crystal & space group & system & method & remark & result \\
\hline
Sc3Pd2Cu & P4/mmm, No. 123 & - & r²SCAN & - & density 6.478 g/cm³; mean distance to the nearest neighbour 2.827 Å; lattice constant a 3.276 Å; lattice constant c 9.822 Å; mean distance from the Cu site to its 14 nearest neighbours 3.012 Å \\
Mg4SSe3 & Pm-3m, No. 221 & uniaxially strained by +1.6% along [110] & r²SCAN & without LO-TO splitting & highest zone-center phonon frequency 244 cm-1 \\
ScZrP2 & R-3m & - & r²SCAN & - & phonon-limited resistivity at 300 K 19 μΩ cm \\
CaAl2Si2-type BaCd2As2 & P-3m1, No. 164 & pressurized to 0.5 GPa & r²SCAN & without LO-TO splitting & highest zone-center phonon frequency 165 cm-1 \\
RbNaPtC2 & P3m1, No. 156 & - & GGA-PBEsol & without LO-TO splitting & highest zone-center phonon frequency 1793 cm-1 \\
MgMo4AlC2 & P-6m2, No. 187 & - & r2SCAN+SOC & - & formation energy -0.1 eV/atom \\
Cd4ZnSe2Te3 & Imm2, No. 44 & - & HSE & - & volume 31 Å³/atom \\
TaRu2Ag & I-4m2, No. 119 & - & GGA-PBEsol & - & lowest optical phonon at the zone centre (negative if imaginary) 64.65 cm⁻¹ \\